compound	symmetry	functional	calculated bandgap energy [eV]
AgCu2InS4	No. 121	HSE06 hybrid DFT	0.00